DFT results

the gas-phase dissociative ionization e⁻ + GeF2Br → GeF2 + Br⁺ + 2 e⁻ | r2SCAN-D4//ωB97X-D3(BJ) (remark: not checked against measurements) | thermodynamic threshold (T = 0 K) 13.17 eV
the gas-phase dissociative ionization e⁻ + GaCl3(NHMe2) → GaCl3 + HNMe2⁺ + 2 e⁻ | PBE0-D3(BJ)//ωB97X-D3(BJ) (remark: not checked against measurements) | thermodynamic threshold (T = 0 K) 9.64 eV
ionizing collision of an electron with a free CF$_{2}$ICF$_{2}$I molecule producing CF$_{2}$ICF$_{2}$ + I⁺ + 2e, parent molecule: tetrafluoro-1,2-diiodoethane | B2GP-PLYP-D3(BJ)//ωB97X-D3(BJ) (remark: this method's mean absolute error is over its lab check's limit) | thermodynamic threshold (T = 0 K) 12.36 eV
electron-impact dissociative attachment of CoH(CO)$_{3}$ gas forming Co(CO)$_{3}$ and H⁻ | CCSD(T)//ωB97X-D3(BJ) (remark: not checked against measurements; some of this molecule's thresholds have a large triples correction; spin-contaminated) | thermodynamic threshold (T = 0 K) 1.94 eV
the gas-phase ion-pair formation e⁻ + SiMe3(tBu) → SiMe3⁻ + tBu⁺ + e⁻ | ωB97M-V//ωB97X-D3(BJ) (remark: not checked against measurements) | thermodynamic threshold (T = 0 K) 9.29 eV
TaHCl$_{3}$⁻ formation by electron attachment to gas-phase TaH$_{2}$Cl$_{3}$ with loss of a neutral hydrogen atom | r2SCAN-D4//ωB97X-D3(BJ) (remark: not checked against measurements) | thermodynamic threshold (T = 0 K) 1.03 eV
gas-phase dissociative electron attachment e⁻ + AuMe3(PMe3) → AuMe2(PMe3) + CH3⁻ | PBE0-D3(BJ)//ωB97X-D3(BJ) (remark: not checked against measurements) | thermodynamic threshold (T = 0 K) 2.49 eV
electron-impact dissociative attachment of TaOCl$_{2}$ gas forming TaCl$_{2}$ and O⁻ | PBE0-D3(BJ)//ωB97X-D3(BJ) (remark: not checked against measurements; a ground state's spin is unsure) | thermodynamic threshold (T = 0 K) 6.53 eV
ionizing collision of an electron with a free TiH$_{3}$ molecule producing TiH$_{2}$ + H⁺ + 2e | ωB97M-V//ωB97X-D3(BJ) (remark: not checked against measurements) | thermodynamic threshold (T = 0 K) 15.98 eV
gas-phase dissociative ionization e⁻ + GaBr3(NCMe) → GaBr3⁺ + MeCN + 2 e⁻, NCMe: acetonitrile | B2GP-PLYP-D3(BJ)//ωB97X-D3(BJ) (remark: not checked against measurements) | thermodynamic threshold (T = 0 K) 11.23 eV
the gas-phase ion-pair formation e⁻ + Zr(NH2)3(NMe2) → Zr(NH2)2(NMe2)⁺ + NH2⁻ + e⁻ | r2SCAN-D4//ωB97X-D3(BJ) (remark: not checked against measurements) | thermodynamic threshold (T = 0 K) 8.99 eV
gas-phase dissociative electron attachment e⁻ + Ta(O)Me3 → TaMe3⁻ + O | r2SCAN-D4//ωB97X-D3(BJ) (remark: not checked against measurements; a ground state's spin is unsure) | thermodynamic threshold (T = 0 K) 8.55 eV
ionizing collision of an electron with a free MoHF$_{2}$ molecule producing MoHF + F⁺ + 2e | r2SCAN-D4//ωB97X-D3(BJ) (remark: not checked against measurements) | thermodynamic threshold (T = 0 K) 22.89 eV
ion-pair production in the gas phase (e + NbOF$_{3}$ → NbF$_{3}$⁺ + O⁻ + e) | B2GP-PLYP-D3(BJ)//ωB97X-D3(BJ) (remark: not checked against measurements) | thermodynamic threshold (T = 0 K) 14.84 eV
the gas-phase dissociative ionization e⁻ + GeF3Cl → GeF2Cl + F⁺ + 2 e⁻ | B2GP-PLYP-D3(BJ)//ωB97X-D3(BJ) (remark: not checked against measurements) | thermodynamic threshold (T = 0 K) 22.60 eV
the gas-phase dissociative ionization e⁻ + V(SiH3)Cl3 → V(SiH3)Cl2⁺ (rearranged) + Cl + 2 e⁻ | B2GP-PLYP-D3(BJ)//ωB97X-D3(BJ) (remark: not checked against measurements; spin-contaminated) | thermodynamic threshold (T = 0 K) 10.61 eV